crystal & space group & system & theory & final-state energy E_FS for CH4 dissociation (adjacent fragments, RPBE) [eV] \\
\hline
Cu4PdY & F-43m, no. 216 & (111)-oriented surface & RPBE & 0.87 \\
Ac2Cu2In & P4/mbm & (201) surface & RPBE & 0.32 \\